AM05 predicts that trigonal ordered Sc0.5In0.5N [P3m1, no. 156] has a theoretical VBM–CBM gap of 1.39 eV. PBEsol0 gives cubic CaTiO3 [Pm-3m, no. 221] (fixed PbTiO3 cell) a theoretical VBM–CBM gap of 3.86 eV. Measurements on unstrained CaTiO3 (perovskite, Pnma) find a band gap of 3.49 eV (commercial sample). LAK predicts that orthorhombic Co4Pd3Ni [Amm2, no. 38] (biaxially strained by -3% in the (001) plane) has a theoretical VBM–CBM gap of 0.00 eV. PBE0@PBE predicts that rutile-type ZrO2 [P42/mnm] has a theoretical VBM–CBM gap of 6.27 eV. Experiment gives ZrO2 (phase not stated) a band gap of 5.8 eV (indirect).